Relaxed structures from a DFT study of Zn on Ge's site at the perfect screw dislocation in Ge (Fd-3m)

They can include metastable forms and reference structures, such as a clean host or a free molecule. Learned potentials proposed many of the starting structures, and made any amorphous part.

The defect in the dipole's cell (Ge575Zn, charge +2), relaxed in r2SCAN:
576
Lattice="21.2816 -19.7002 2.0054 20.7081 19.7002 -2.014 0 0 16.0607" pbc="T T T"
Ge 30.176 10.251 -0.997
Ge 27.838 9.487 -0.772
Ge 13.865 6.896 -0.668
Ge 13.87 9.355 -0.735
Ge 25.524 6.198 -0.566
Ge 16.186 10.198 -0.59
Ge 23.174 10.285 -0.571
Ge 25.484 13.591 -0.606
Ge 18.554 6.136 -0.497
Ge 20.868 6.98 -0.485
Ge 20.857 9.442 -0.528
Ge 16.182 12.66 -0.547
Ge 23.164 12.748 -0.514
Ge 18.496 13.503 -0.471
Ge 18.587 3.676 -0.349
Ge 18.466 15.963 -0.322
Ge 20.774 16.822 -0.307
Ge 14.188 -0.475 0.045
Ge 16.447 0.375 -0.037
Ge 40.795 0.398 0.017
Ge 20.71 19.279 -0.042
Ge 5.832 0.47 0.086
Ge 30.075 0.543 0.316
Ge 25.723 -3.667 0.368
Ge 14.116 -2.94 0.375
Ge 5.711 2.92 0.375
Ge 36.067 3.617 0.415
Ge 28.031 -2.82 0.497
Ge 33.753 2.75 0.545
Ge 8.044 3.67 0.626
Ge 11.835 -3.875 0.671
Ge 8.044 6.15 0.726
Ge 11.828 -6.296 0.753
Ge 30.452 -6.998 0.851
Ge 31.357 6.967 0.889
Ge 10.359 9.416 0.995
Ge 31.361 9.431 0.96
Ge 9.473 -6.986 1.089
Ge 10.359 6.949 1.082
Ge 32.781 -6.216 1.193
Ge 28.999 6.284 1.215
Ge 12.697 10.186 1.229
Ge 28.991 3.864 1.295
Ge 26.677 10.292 1.287
Ge 26.672 12.761 1.349
Ge 32.641 -3.778 1.356
Ge 7.059 -2.775 1.441
Ge 12.749 2.797 1.396
Ge 15.05 6.102 1.387
Ge 17.361 9.398 1.434
Ge 24.35 9.474 1.42
Ge 15.008 13.479 1.448
Ge 15.069 3.638 1.543
Ge 22.044 6.169 1.53
Ge 17.369 6.936 1.484
Ge 24.359 7.012 1.454
Ge 19.677 10.24 1.479
Ge 19.665 12.701 1.53
Ge 21.978 13.545 1.517
Ge 4.744 -3.639 1.567
Ge 35.01 -2.96 1.642
Ge 26.714 2.923 1.583
Ge 10.751 -0.569 1.676
Ge 19.764 2.858 1.693
Ge 22.07 3.706 1.672
Ge 21.942 16.004 1.671
Ge 34.936 -0.505 1.932
Ge 26.646 0.46 1.913
Ge 17.543 -0.452 2.031
Ge 24.388 -0.393 1.985
Ge 2.285 0.44 1.993
Ge 12.968 0.368 1.961
Ge 19.845 0.401 1.977
Ge 37.27 0.357 2.013
Ge 6.968 -0.34 2.117
Ge 20.032 -16.843 2.288
Ge 22.34 -15.987 2.302
Ge 22.251 -3.694 2.293
Ge 17.6 -2.912 2.276
Ge 24.563 -2.84 2.333
Ge 22.321 -13.525 2.439
Ge 19.963 -6.998 2.437
Ge 22.28 -6.153 2.442
Ge 15.29 -3.754 2.385
Ge 37.244 2.813 2.375
Ge 4.543 3.743 2.387
Ge 17.657 -12.768 2.485
Ge 24.638 -12.684 2.509
Ge 17.652 -10.303 2.536
Ge 24.639 -10.219 2.539
Ge 19.972 -9.461 2.487
Ge 15.305 -6.214 2.528
Ge 29.353 -3.599 2.521
Ge 15.337 -13.611 2.582
Ge 26.965 -6.913 2.593
Ge 10.623 -2.894 2.618
Ge 12.989 -9.499 2.744
Ge 26.961 -9.374 2.673
Ge 12.99 -7.046 2.747
Ge 32.552 3.636 2.682
Ge 29.302 -6.073 2.775
Ge 9.197 3.007 2.759
Ge 32.551 6.109 2.819
Ge 9.098 0.598 3.047
Ge 30.138 0.612 2.976
Ge 30.178 10.266 3.024
Ge 33.975 -7.06 3.228
Ge 8.298 -6.13 3.167
Ge 30.194 3.024 3.221
Ge 11.547 6.112 3.16
Ge 8.311 -3.655 3.286
Ge 11.55 3.64 3.309
Ge 27.85 7.021 3.289
Ge 13.865 9.391 3.287
Ge 27.845 9.482 3.274
Zn 31.61 -2.861 3.397
Ge 13.872 6.924 3.354
Ge 16.188 10.209 3.426
Ge 23.171 10.277 3.443
Ge 25.48 13.58 3.396
Ge 18.547 6.129 3.515
Ge 25.527 6.203 3.458
Ge 20.862 6.973 3.527
Ge 20.853 9.435 3.484
Ge 16.18 12.67 3.466
Ge 23.162 12.739 3.497
Ge 18.493 13.513 3.547
Ge 36.264 -3.759 3.611
Ge 3.537 -2.835 3.634
Ge 16.263 2.816 3.609
Ge 25.549 3.743 3.588
Ge 38.578 -2.914 3.704
Ge 23.243 2.895 3.7
Ge 18.575 3.666 3.662
Ge 18.462 15.974 3.696
Ge 20.768 16.826 3.713
Ge 27.995 -0.328 3.856
Ge 38.524 -0.454 3.958
Ge 3.373 -0.391 3.991
Ge 21.014 -0.418 4.014
Ge 16.308 0.367 3.985
Ge 23.298 0.439 3.984
Ge 40.827 0.4 4.001
Ge 20.689 19.281 4
Ge 13.987 -0.489 4.095
Ge 33.902 0.344 4.066
Ge 5.632 0.46 4.066
Ge 23.519 -16.805 4.282
Ge 18.852 -16.036 4.33
Ge 18.774 -3.728 4.299
Ge 21.083 -2.875 4.271
Ge 18.798 -6.189 4.44
Ge 25.802 -3.633 4.387
Ge 14.112 -2.939 4.389
Ge 31.696 -0.618 4.422
Ge 5.709 2.925 4.391
Ge 36.059 3.637 4.444
Ge 18.832 -13.57 4.472
Ge 25.812 -13.496 4.52
Ge 21.15 -12.722 4.456
Ge 21.148 -10.258 4.496
Ge 23.469 -9.413 4.533
Ge 16.482 -7.027 4.522
Ge 23.468 -6.948 4.471
Ge 28.153 -2.776 4.465
Ge 14.17 -12.789 4.637
Ge 16.486 -9.49 4.56
Ge 25.795 -6.099 4.564
Ge 11.778 -3.688 4.648
Ge 33.741 2.789 4.604
Ge 28.133 -12.677 4.689
Ge 14.169 -10.33 4.702
Ge 28.139 -10.215 4.698
Ge 7.989 3.862 4.68
Ge 11.783 -6.168 4.754
Ge 8.002 6.284 4.756
Ge 30.468 -9.419 4.944
Ge 30.481 -6.947 4.853
Ge 31.363 6.951 4.893
Ge 10.366 9.44 5.006
Ge 31.359 9.419 4.968
Ge 9.466 -6.967 5.114
Ge 10.355 6.974 5.087
Ge 32.834 -6.238 5.211
Ge 29.045 6.155 5.249
Ge 32.897 -3.801 5.263
Ge 12.695 10.214 5.265
Ge 26.659 10.316 5.3
Ge 7.069 -2.815 5.421
Ge 12.761 2.757 5.444
Ge 29.052 3.677 5.357
Ge 15.049 6.086 5.399
Ge 17.362 9.396 5.448
Ge 24.344 9.473 5.436
Ge 26.655 12.772 5.368
Ge 22.036 6.172 5.544
Ge 17.368 6.93 5.5
Ge 24.35 7.011 5.47
Ge 19.68 10.238 5.493
Ge 19.671 12.701 5.541
Ge 15.017 13.481 5.473
Ge 21.986 13.548 5.531
Ge 4.749 -3.659 5.568
Ge 26.72 2.921 5.6
Ge 15.077 3.616 5.563
Ge 35.151 -2.945 5.663
Ge 9.065 0.551 5.689
Ge 19.756 2.859 5.703
Ge 22.062 3.711 5.682
Ge 21.954 16.01 5.681
Ge 26.85 0.471 5.887
Ge 17.539 -0.456 5.994
Ge 35.185 -0.471 5.956
Ge 6.85 -0.387 5.981
Ge 24.53 -0.384 5.994
Ge 19.822 0.401 5.963
Ge 37.438 0.381 6.029
Ge 12.848 0.322 6.126
Ge 2.281 0.437 6.061
Ge 20.044 -16.843 6.297
Ge 22.35 -15.993 6.312
Ge 22.276 -3.684 6.304
Ge 17.592 -2.913 6.281
Ge 24.599 -2.833 6.346
Ge 15.286 -3.759 6.401
Ge 37.28 2.826 6.379
Ge 4.538 3.742 6.4
Ge 22.33 -13.531 6.451
Ge 17.66 -12.758 6.505
Ge 24.645 -12.688 6.524
Ge 19.976 -9.453 6.505
Ge 19.971 -6.99 6.455
Ge 15.304 -6.219 6.534
Ge 22.292 -6.145 6.459
Ge 15.34 -13.597 6.611
Ge 17.656 -10.294 6.553
Ge 24.642 -10.227 6.554
Ge 26.968 -6.94 6.611
Ge 29.315 -3.645 6.634
Ge 9.197 2.877 6.626
Ge 12.983 -9.498 6.729
Ge 26.967 -9.407 6.683
Ge 12.981 -7.036 6.711
Ge 32.511 3.637 6.73
Ge 29.292 -6.117 6.797
Ge 10.622 -3.022 6.779
Ge 32.528 6.114 6.844
Ge 31.726 -0.581 7.008
Ge 30.175 10.252 7.033
Ge 10.718 -0.611 7.062
Ge 8.276 -6.126 7.191
Ge 31.668 -3.007 7.207
Ge 11.526 6.109 7.163
Ge 33.977 -7.021 7.28
Ge 8.269 -3.656 7.335
Ge 11.508 3.634 7.289
Ge 27.839 7.032 7.255
Ge 13.871 9.36 7.29
Ge 27.839 9.484 7.259
Ge 30.201 2.878 7.392
Ge 13.864 6.898 7.359
Ge 16.187 10.198 7.441
Ge 25.484 13.59 7.425
Ge 18.554 6.136 7.533
Ge 25.526 6.196 7.464
Ge 20.868 6.979 7.546
Ge 20.857 9.442 7.503
Ge 23.174 10.284 7.461
Ge 16.187 12.661 7.483
Ge 23.164 12.748 7.517
Ge 3.559 -2.84 7.64
Ge 16.282 2.822 7.634
Ge 25.543 3.736 7.605
Ge 18.499 13.505 7.561
Ge 36.313 -3.763 7.651
Ge 38.601 -2.909 7.747
Ge 23.235 2.893 7.705
Ge 18.587 3.676 7.681
Ge 18.486 15.964 7.718
Ge 20.785 16.823 7.731
Ge 33.861 0.33 7.919
Ge 23.29 0.433 7.947
Ge 38.531 -0.454 8.024
Ge 3.513 -0.391 8.013
Ge 20.988 -0.418 7.999
Ge 27.864 -0.382 8.026
Ge 16.446 0.374 7.991
Ge 40.81 0.407 8.045
Ge 20.715 19.279 7.989
Ge 14.188 -0.475 8.075
Ge 5.831 0.471 8.117
Ge 23.513 -16.804 8.308
Ge 18.874 -16.018 8.339
Ge 18.77 -3.723 8.306
Ge 21.08 -2.875 8.275
Ge 25.773 -3.657 8.418
Ge 14.114 -2.94 8.404
Ge 30.07 0.562 8.363
Ge 5.711 2.92 8.404
Ge 36.076 3.628 8.446
Ge 18.846 -13.56 8.485
Ge 25.811 -13.499 8.544
Ge 21.159 -12.717 8.467
Ge 21.152 -10.257 8.51
Ge 23.468 -9.416 8.546
Ge 16.472 -7.027 8.537
Ge 23.464 -6.955 8.49
Ge 18.79 -6.186 8.453
Ge 28.095 -2.814 8.549
Ge 16.479 -9.489 8.576
Ge 25.784 -6.119 8.578
Ge 33.765 2.763 8.579
Ge 14.152 -12.776 8.658
Ge 14.151 -10.306 8.716
Ge 28.13 -10.208 8.744
Ge 11.834 -3.875 8.7
Ge 8.043 3.67 8.656
Ge 28.123 -12.663 8.755
Ge 11.827 -6.296 8.782
Ge 8.043 6.149 8.755
Ge 30.468 -6.966 8.878
Ge 31.355 6.971 8.919
Ge 30.466 -9.434 8.966
Ge 10.358 9.416 9.024
Ge 31.361 9.433 8.989
Ge 9.472 -6.986 9.118
Ge 10.358 6.948 9.11
Ge 32.783 -6.167 9.244
Ge 28.992 3.863 9.335
Ge 28.999 6.283 9.251
Ge 12.695 10.183 9.254
Ge 26.678 10.291 9.317
Ge 32.778 -3.689 9.354
Ge 12.748 2.796 9.425
Ge 15.05 6.099 9.413
Ge 24.351 9.472 9.45
Ge 26.672 12.76 9.38
Ge 7.056 -2.776 9.473
Ge 17.368 6.935 9.514
Ge 24.36 7.01 9.483
Ge 17.361 9.397 9.466
Ge 19.676 10.238 9.51
Ge 15.007 13.477 9.478
Ge 4.74 -3.641 9.599
Ge 35.106 -2.94 9.641
Ge 26.714 2.922 9.616
Ge 15.068 3.636 9.571
Ge 22.044 6.168 9.56
Ge 19.665 12.699 9.562
Ge 21.977 13.544 9.55
Ge 10.75 -0.57 9.707
Ge 19.764 2.857 9.722
Ge 22.07 3.705 9.7
Ge 21.942 16.002 9.71
Ge 34.991 -0.488 9.943
Ge 26.638 0.457 9.939
Ge 24.381 -0.393 10.016
Ge 2.286 0.439 10.024
Ge 12.967 0.367 9.99
Ge 19.844 0.4 10.005
Ge 37.305 0.373 10.037
Ge 17.543 -0.452 10.059
Ge 6.966 -0.342 10.147
Ge 20.041 -16.838 10.317
Ge 22.345 -15.983 10.332
Ge 22.247 -3.696 10.319
Ge 17.6 -2.912 10.301
Ge 15.291 -3.754 10.411
Ge 24.552 -2.841 10.356
Ge 37.258 2.823 10.403
Ge 4.541 3.739 10.417
Ge 22.324 -13.523 10.469
Ge 17.66 -12.763 10.516
Ge 24.638 -12.683 10.539
Ge 19.972 -9.459 10.516
Ge 19.963 -6.998 10.467
Ge 22.277 -6.155 10.471
Ge 15.341 -13.604 10.614
Ge 17.654 -10.3 10.566
Ge 24.639 -10.222 10.57
Ge 26.962 -6.919 10.634
Ge 15.305 -6.213 10.557
Ge 10.622 -2.895 10.648
Ge 26.955 -9.378 10.706
Ge 29.317 -3.649 10.692
Ge 32.552 3.642 10.709
Ge 12.989 -9.498 10.774
Ge 12.991 -7.046 10.776
Ge 29.299 -6.124 10.824
Ge 9.195 3.004 10.789
Ge 32.547 6.111 10.848
Ge 30.094 0.603 10.989
Ge 9.096 0.595 11.078
Ge 30.178 10.266 11.054
Ge 33.98 -7.064 11.248
Ge 8.298 -6.13 11.197
Ge 11.546 6.107 11.188
Ge 8.311 -3.656 11.316
Ge 30.198 3.012 11.261
Ge 11.548 3.636 11.338
Ge 27.848 7.022 11.321
Ge 13.865 9.379 11.31
Ge 27.845 9.483 11.305
Ge 31.622 -2.89 11.382
Ge 13.871 6.916 11.38
Ge 25.48 13.579 11.427
Ge 18.546 6.127 11.545
Ge 25.526 6.203 11.489
Ge 20.854 9.433 11.514
Ge 16.184 10.204 11.458
Ge 23.171 10.275 11.473
Ge 16.175 12.666 11.497
Ge 23.162 12.737 11.528
Ge 36.276 -3.764 11.642
Ge 16.262 2.815 11.638
Ge 25.545 3.743 11.618
Ge 20.862 6.971 11.556
Ge 18.488 13.51 11.579
Ge 38.581 -2.915 11.742
Ge 3.536 -2.837 11.67
Ge 23.24 2.896 11.731
Ge 18.575 3.664 11.691
Ge 18.444 15.97 11.738
Ge 20.755 16.824 11.753
Ge 27.965 -0.337 11.896
Ge 38.533 -0.455 11.99
Ge 3.371 -0.393 12.024
Ge 21.008 -0.418 12.043
Ge 16.308 0.367 12.015
Ge 23.291 0.44 12.013
Ge 40.831 0.4 12.033
Ge 20.683 19.279 12.035
Ge 13.987 -0.489 12.124
Ge 33.961 0.367 12.071
Ge 5.63 0.456 12.099
Ge 23.519 -16.807 12.313
Ge 18.767 -3.729 12.325
Ge 21.071 -2.876 12.294
Ge 18.861 -16.028 12.359
Ge 25.743 -3.64 12.427
Ge 14.114 -2.94 12.418
Ge 31.745 -0.574 12.354
Ge 5.707 2.92 12.422
Ge 18.836 -13.566 12.502
Ge 25.808 -13.503 12.55
Ge 21.152 -12.721 12.486
Ge 21.146 -10.259 12.526
Ge 23.458 -6.954 12.503
Ge 18.794 -6.189 12.469
Ge 28.056 -2.778 12.535
Ge 36.067 3.642 12.473
Ge 16.484 -9.49 12.59
Ge 23.463 -9.417 12.562
Ge 16.48 -7.028 12.552
Ge 25.776 -6.109 12.596
Ge 33.749 2.797 12.624
Ge 14.169 -12.787 12.668
Ge 28.128 -12.689 12.719
Ge 14.168 -10.331 12.733
Ge 28.13 -10.232 12.729
Ge 11.779 -3.689 12.677
Ge 7.986 3.854 12.711
Ge 11.784 -6.169 12.784
Ge 7.998 6.274 12.786
Ge 30.462 -6.992 12.901
Ge 31.36 6.951 12.924
Ge 30.458 -9.453 12.981
Ge 10.361 9.415 13.04
Ge 31.359 9.418 12.999
Ge 9.467 -6.967 13.145
Ge 10.352 6.957 13.119
Ge 32.817 -6.308 13.24
Ge 32.822 -3.89 13.321
Ge 29.043 6.155 13.281
Ge 12.693 10.182 13.293
Ge 26.659 10.317 13.33
Ge 29.049 3.676 13.39
Ge 15.048 6.084 13.43
Ge 26.656 12.774 13.398
Ge 7.071 -2.817 13.453
Ge 12.76 2.756 13.474
Ge 17.367 6.928 13.53
Ge 24.349 7.011 13.5
Ge 17.361 9.393 13.478
Ge 24.344 9.473 13.466
Ge 19.679 10.236 13.522
Ge 15.002 13.473 13.505
Ge 4.752 -3.66 13.6
Ge 26.715 2.925 13.632
Ge 15.077 3.615 13.593
Ge 22.035 6.172 13.574
Ge 19.67 12.699 13.572
Ge 21.985 13.547 13.56
Ge 35.094 -2.947 13.653
Ge 9.065 0.548 13.72
Ge 19.755 2.858 13.734
Ge 22.06 3.711 13.713
Ge 21.953 16.009 13.713
Ge 26.835 0.476 13.926
Ge 17.538 -0.456 14.025
Ge 35.173 -0.483 13.988
Ge 6.85 -0.389 14.012
Ge 24.515 -0.383 14.025
Ge 19.82 0.401 13.994
Ge 2.277 0.433 14.094
Ge 37.431 0.37 14.057
Ge 12.849 0.321 14.156
Ge 20.045 -16.845 14.327
Ge 22.349 -15.995 14.343
Ge 22.242 -3.687 14.335
Ge 17.591 -2.912 14.311
Ge 15.285 -3.759 14.432
Ge 24.548 -2.834 14.373
Ge 37.274 2.816 14.409
Ge 4.535 3.735 14.431
Ge 22.328 -13.534 14.481
Ge 17.661 -12.757 14.534
Ge 19.973 -9.454 14.534
Ge 19.964 -6.993 14.486
Ge 22.28 -6.148 14.488
Ge 15.342 -13.596 14.64
Ge 24.642 -12.694 14.554
Ge 17.655 -10.295 14.583
Ge 24.635 -10.234 14.583
Ge 26.952 -6.955 14.638
Ge 15.304 -6.219 14.564
Ge 26.959 -9.42 14.714
Ge 12.981 -7.036 14.742
Ge 29.257 -3.66 14.656
Ge 9.197 2.874 14.658
Ge 12.983 -9.498 14.759
Ge 29.274 -6.135 14.835
Ge 10.625 -3.024 14.81
Ge 32.51 3.634 14.756
Ge 32.527 6.11 14.872
Ge 31.712 -0.641 15.001
Ge 10.72 -0.614 15.092
Ge 8.278 -6.127 15.223
Ge 11.526 6.105 15.197
Ge 33.976 -7.07 15.298
Ge 31.608 -3.061 15.251
Ge 11.509 3.631 15.322
Ge 27.836 7.036 15.284
Ge 8.273 -3.657 15.366
Ge 30.201 2.866 15.417
Ge 25.54 3.739 15.636
Ge 36.22 -3.773 15.675
Ge 3.559 -2.84 15.67
Ge 16.281 2.823 15.666
Ge 23.233 2.895 15.736
Ge 38.543 -2.916 15.782
Ge 33.835 0.306 15.942
Ge 3.513 -0.391 16.044
Ge 20.986 -0.418 16.032
Ge 23.286 0.436 15.982
Ge 38.507 -0.461 16.062
Ge 27.854 -0.383 16.053
Ge 23.509 -16.808 16.34
Ge 18.764 -3.724 16.341
Ge 21.071 -2.874 16.312
Ge 18.868 -16.025 16.369
Ge 18.842 -13.565 16.515
Ge 21.155 -12.722 16.496
Ge 21.146 -10.262 16.539
Ge 23.453 -6.962 16.517
Ge 18.788 -6.186 16.484
Ge 25.806 -13.506 16.574
Ge 16.478 -9.491 16.606
Ge 23.465 -9.422 16.575
Ge 16.47 -7.028 16.569
Ge 25.773 -6.125 16.603
Ge 14.152 -12.779 16.687
Ge 14.15 -10.309 16.746
Ge 28.119 -12.675 16.785
Ge 28.121 -10.223 16.773
Ge 30.457 -9.457 16.996
